First-principles data

DFT-PBEsol gives AlN (wurtzite), Zr content 6.25% of cation sites, compensating cation vacancies 2.08% of cation sites ((0001) epitaxial film, biaxial strain of +1%, alloy modelled by one Al44Zr3N48 SQS, spatially uniform P reversal passing through hexagonal BN-like layers) (remark: not checked against measurements) a switching barrier of 228.5 meV per formula unit, an energy of the reversed state relative to the start, with the dopants left in place of 0.1 meV per formula unit and a spontaneous polarization (half the charge switched along c) of 118.8 μC/cm².